Compound, System, Theory, Remark, Reaction energy (from the separated reactants to the adsorbed products) [eV]
bare (110) face of tungsten, "reaction Mo(cht)(CO)3 → C10H7MoO3* + H* (by C-H scission; Mo(cht)(CO)3 = tricarbonyl(cycloheptatriene)molybdenum) at a full inhibitor layer of pyridine (bound by pyridine → C5H4N* + ½ H2; 4.7 per nm²), surface cell area 1.48 nm²", r2SCAN+rVV10, "not checked against measurements; a product has no bond to the surface, and might desorb; the inhibitors move aside, over an unknown barrier; the reference layer relaxed to a lower form", -0.13
bare (0001) face of ruthenium, "reaction Hf(NMe2)4 → C8H23HfN4* + H* (by C-H scission; Hf(NMe2)4 = tetrakis(dimethylamido)hafnium) at a full inhibitor layer of butyl(dimethylamino)dimethylsilane (bound by SiMe2(nBu)(NMe2) → SiC8H20N* + ½ H2; 1.9 per nm²), less one molecule per cell,, surface cell area 1.57 nm²", r2SCAN+rVV10, "not checked against measurements; no path to this product was searched; the inhibitors move aside, over an unknown barrier", -2.88